First-principles data

Task: estimate the HSE06-D3//r²SCAN+rVV10 result for Al(acac)3 adsorbed on α-cristobalite SiO2(101) with 4.9 single silanols per nm² (coverage 0.61 per nm², intact) (remark: the same calculation in r2SCAN+rVV10 missed its lab check).
Answer: adsorption energy E_ads (negative = exothermic) -1.50 eV

Task: estimate the RPBE//r²SCAN+rVV10 result for the reaction BuSH → SBu* + H* (by S-H scission; BuSH = butanethiol) on cobalt (0001) with 100% of its fcc hollows filled by adsorbed H (0.84 nm² cell) (remark: r2SCAN+rVV10 missed its lab check on barriers).
Answer: E_TS − E_IS, with the adsorbed state as initial state (IS) 1.34 eV and saddle-point energy relative to the isolated reactants 1.66 eV

Q: What does ωB97M-V/SMD//B3LYP-D4 give for H3PO4-induced Ti–N bond rupture in the oxidized titanium nitride surface model Ti(OH)3-NH2 under aqueous conditions (3 further explicit waters, etchant at 1 mol/L, a path on which the metal first binds the new group) (remark: this method missed its lab check; includes the metal's uptake of water; the metal may hold too few waters)?
A: The Gibbs energy ΔG of the post-reactive complex relative to the reactants at infinite separation (25 °C) is -51.6 kJ mol⁻¹.

Task: estimate the LC-ωPBE-D3(BJ)/SMD//B3LYP-D4 result for neutral Si–O bond hydrolysis in Si(OH)F2–OSi(OH)3 (SiO2 cluster model) in water (3 further explicit waters, in pure water, associative path) (remark: this method missed its lab check).
Answer: Gibbs energy change ΔG for forming the prereaction complex from the separated reactants at 25 °C -2.0 kJ mol⁻¹, Gibbs free energy change at 25 °C from the separated reactants to transition state 1 (Si-O bond-forming step) 30.0 kJ mol⁻¹, relative free energy ΔG of the adduct IM1 at 25 °C (separated reactants taken as zero) 17.7 kJ mol⁻¹, Gibbs free energy of the second transition state (H transfer) relative to the separated reactants at 25 °C 25.9 kJ mol⁻¹, ΔG(separated reactants → adduct Int2) at 25 °C 21.6 kJ mol⁻¹ and ΔG‡ for H transfer via TS3 measured from the separated reactants at 25 °C 35.2 kJ mol⁻¹

Q: What does HSE06 on r²SCAN geometries give for an O atom (bonded to 2 In and 2 Ga; 2.69 Å from the defect) at an O vacancy (charge 0; the missing O was bonded to 1 In and 3 Ga; nearest metals In at 1.5 Å, Ga at 1.6 Å, Ga at 2.7 Å, Ga at 2.7 Å and Ga at 3.1 Å) in amorphous indium gallium oxide with an atomic In:Ga ratio of 1:1 (remark: such values missed their lab check; a learned potential made the glass; includes a lasting rearrangement of the glass)?
A: The electric quadrupole coupling constant C_Q of the O-17 nucleus is -3.20 MHz.

Task: estimate the HSE06 on r²SCAN geometries result for an O atom (bonded to 1 In, 1 Ga and 2 Zn at 1.88 to 2.31 Å) in amorphous multicomponent oxide with In, Ga and Zn cations in a mole ratio of 1:1:2 (defect-free, quenched sample 6) (remark: such values missed their lab check; a learned potential made the glass; the sign means little, as η is near 1).
Answer: electric quadrupole coupling constant C_Q of the O-17 nucleus -2.02 MHz

Task: estimate the HSE06 (partly with r²SCAN force constants) + T-matrix and Boltzmann transport result for vanadium substituting for Si in beta-SiC (charge +1, no free-carrier scattering, 1e20 defects/cm³) (remark: the same calculation in r2SCAN missed its lab check on dopants that give free carriers; the defect's scattering is probably a little low; may not be converged in the phonon mesh; from a small supercell, whose images affect the defect strongly).
Answer: lattice thermal conductivity at room temperature with defect scattering from force-constant changes only 392 W m⁻¹ K⁻¹

Task: estimate the LAK on r²SCAN geometries result for an In atom (neighbours O at 2.06, 2.09, 2.15, 2.15 and 2.30 Å; nearest metal In at 3.38 Å; 4.75 Å from the defect) at an O vacancy (charge +1; the missing O was bonded to 3 In; nearest metals In at 1.5 Å, In at 1.9 Å, In at 3.4 Å, Zn at 3.5 Å and In at 3.5 Å) in amorphous indium zinc oxide with an atomic In:Zn ratio of 2:1 (remark: not checked against measurements; a learned potential made the glass; it may ionize in a larger cell; the isotropic part lacks core polarization; this form is never the stable one in HSE06).
Answer: ¹¹⁵In Fermi contact hyperfine coupling 137 MHz, A_min(¹¹⁵In) (hyperfine principal value of smallest magnitude) 134 MHz, principal ¹¹⁵In hyperfine coupling constant of intermediate magnitude 134 MHz and largest-magnitude principal value of the ¹¹⁵In hyperfine tensor 143 MHz

Task: estimate the ωB97M-V//PBE0-D3(BJ) result for the gas-phase reaction SbMe3 → SbMe2 + Me.
Answer: bond dissociation energy at 298 K (as an enthalpy) 249.1 kJ mol⁻¹, reaction Gibbs energy, Δ_rG, at T = 298 K and p = 1 bar 201 kJ mol⁻¹, reaction Gibbs energy, Δ_rG, at T = 500 K and p = 1 bar 168 kJ mol⁻¹ and reaction Gibbs energy, Δ_rG, at T = 700 K and p = 1 bar 136 kJ mol⁻¹

Q: What does harmonic transition-state theory on rev-vdW-DF2 give for the reaction B2* → 2 B* on Al-terminated Al3Ti(110) (remark: this method missed its lab check on barriers; the saddle has no imaginary mode on a rigid slab; a lower path, on which other bonds change too, may exist)?
A: The log10 of the rate constant of the forward reaction in s⁻¹ at 200 °C is -10.3, the log10 of the rate constant of the forward reaction in s⁻¹ at 300 °C is -6.1 and the log10 of the rate constant of the forward reaction in s⁻¹ at 400 °C is -3.2.

Q: What does HSE06-D3(BJ)//r²SCAN+rVV10 give for bare MgO(100) (1.41 nm² cell)?
A: The HOMO level of the slab relative to vacuum is -6.10 eV and the LUMO level of the slab relative to vacuum is -1.22 eV.

Q: What does PBE0-D3(BJ)//ωB97X-D3(BJ) give for the O⁻ + Cr(OH)⁺ ion-pair channel of gas-phase CrO(OH) under electron impact (remark: not checked against measurements)?
A: The thermochemical threshold at 0 K is 11.34 eV.